{"formula": "Hf3Co6B3Si2Ge", "sg": "Fmm2", "xc": "DFT (r2SCAN)", "average distance d_avg from Ge to the 5 nearest atoms [angstrom]": 2.263}
{"formula": "Co₃Ge₄", "sg": "C2/m", "xc": "DFT (r2SCAN)", "average distance d_avg from Ge to the 5 nearest atoms [angstrom]": 2.418}
{"formula": "Ba4Sn3Ge9", "sg": "Cm", "xc": "DFT (r2SCAN)", "average distance d_avg from Ge to the 5 nearest atoms [angstrom]": 2.847, "average distance d_avg from Sn to the 5 nearest atoms [angstrom]": 2.920}
{"formula": "Zn₄Eu₂Si₃Ge", "sg": "Amm2", "xc": "DFT-PBEsol", "average distance d_avg from Ge to the 5 nearest atoms [angstrom]": 2.514}
{"formula": "Co4Hf2SiGe3", "sg": "Amm2", "xc": "DFT (r2SCAN)", "average distance d_avg from Ge to the 5 nearest atoms [angstrom]": 2.307}